First-principles data

With DFT-r2SCAN, we obtain for ordered Ba1.5Ca1.5CrN4 (space group P212121) a density-of-states mass of conduction electrons of 3.0 mₑ, a CB effective density of states at 300 K of 1.3e+20 cm⁻³, an energy difference between the first and second conduction bands of 0.00 eV, a valence-band hole effective mass of 6.5 mₑ, a mh* (DOS) of 7.0 mₑ and an effective density of states in the valence band at 300 K of 4.6e+20 cm⁻³. Calculations on Sr6Ir5O15 (space group R32) with DFT-r2SCAN yield a density-of-states mass of conduction electrons of 8.4 mₑ, a CB effective density of states at 300 K of 6.1e+20 cm⁻³, a gap to the next-higher conduction band in the same spin channel of 0.19 eV, a separation between Ec↑ and Ec↓ of 0.25 eV, a valence-band hole effective mass of 9.5 mₑ and a mh* (DOS) of 8.9 mₑ. Calculations on SrGd2O4 (space group Pnma) with DFT-r2SCAN yield a density-of-states mass of conduction electrons of 1.1 mₑ, a CB effective density of states at 300 K of 2.8e+19 cm⁻³, a gap to the next-higher conduction band in the same spin channel of 0.26 eV, a valence-band hole effective mass of 5.5 mₑ, a mh* (DOS) of 6.7 mₑ and an effective density of states in the valence band at 300 K of 4.3e+20 cm⁻³. With r2SCAN+rVV10, we obtain for Gd2CdS4 (space group Fd-3m) a density-of-states mass of conduction electrons of 0.27 mₑ, a CB effective density of states at 300 K of 3.6e+18 cm⁻³, a gap to the next-higher conduction band in the same spin channel of 1.11 eV, a valence-band hole effective mass of 1.2 mₑ, a mh* (DOS) of 2.6 mₑ and an effective density of states in the valence band at 300 K of 1e+20 cm⁻³. Calculations on C15H9BrClN2O3Re (space group P-1) with r2SCAN+rVV10 yield a density-of-states mass of conduction electrons of 5.4 mₑ, a CB effective density of states at 300 K of 3.1e+20 cm⁻³, an energy difference between the first and second conduction bands of 0.02 eV, a valence-band hole effective mass of 31 mₑ, a mh* (DOS) of 14 mₑ and an effective density of states in the valence band at 300 K of 1.3e+21 cm⁻³. With r2SCAN+rVV10, we obtain for CsZnUTe3 (space group Cmcm) a density-of-states mass of conduction electrons of 0.60 mₑ, a CB effective density of states at 300 K of 1.2e+19 cm⁻³, a gap to the next-higher conduction band in the same spin channel of 0.14 eV, a separation between Ec↑ and Ec↓ of 0.27 eV, a valence-band hole effective mass of 1.6 mₑ and a mh* (DOS) of 2.3 mₑ. With r2SCAN+rVV10, we obtain for GaSi2HS (space group R3m) a density-of-states mass of conduction electrons of 0.26 mₑ, a CB effective density of states at 300 K of 3.2e+18 cm⁻³, an energy difference between the first and second conduction bands of 1.99 eV, a valence-band hole effective mass of 0.48 mₑ, a mh* (DOS) of 2.1 mₑ and an effective density of states in the valence band at 300 K of 7.5e+19 cm⁻³. Calculations on RbNaI2 (space group R-3m) with r2SCAN+rVV10 yield a density-of-states mass of conduction electrons of 0.31 mₑ, a CB effective density of states at 300 K of 4.4e+18 cm⁻³, an energy difference between the first and second conduction bands of 1.42 eV, a valence-band hole effective mass of 2.7 mₑ, a mh* (DOS) of 5.0 mₑ and an effective density of states in the valence band at 300 K of 2.8e+20 cm⁻³. With DFT-r2SCAN, we obtain for LaZn3As3 (space group Pnma) a density-of-states mass of conduction electrons of 0.55 mₑ, a CB effective density of states at 300 K of 1e+19 cm⁻³, an energy difference between the first and second conduction bands of 0.00 eV, a valence-band hole effective mass of 0.57 mₑ, a mh* (DOS) of 0.69 mₑ and an effective density of states in the valence band at 300 K of 1.4e+19 cm⁻³. With DFT-r2SCAN, we obtain for KCaAlF6 (space group Imma) a density-of-states mass of conduction electrons of 0.58 mₑ, a CB effective density of states at 300 K of 1.1e+19 cm⁻³, an energy difference between the first and second conduction bands of 1.53 eV, a valence-band hole effective mass of 16 mₑ, a mh* (DOS) of 15 mₑ and an effective density of states in the valence band at 300 K of 1.4e+21 cm⁻³. With DFT-r2SCAN, we obtain for BaBeH4 (space group P42/nmc) a density-of-states mass of conduction electrons of 1.6 mₑ, a CB effective density of states at 300 K of 5e+19 cm⁻³, an energy difference between the first and second conduction bands of 0.00 eV, a valence-band hole effective mass of 1.2 mₑ, a mh* (DOS) of 3.4 mₑ and an effective density of states in the valence band at 300 K of 1.6e+20 cm⁻³. Calculations on Fe3O4 (space group P2/m) with r2SCAN+U yield a density-of-states mass of conduction electrons of 3.5 mₑ, a CB effective density of states at 300 K of 1.7e+20 cm⁻³, a gap to the next-higher conduction band in the same spin channel of 0.00 eV, a separation between Ec↑ and Ec↓ of 0.58 eV, a valence-band hole effective mass of 3.3 mₑ and a mh* (DOS) of 2.4 mₑ.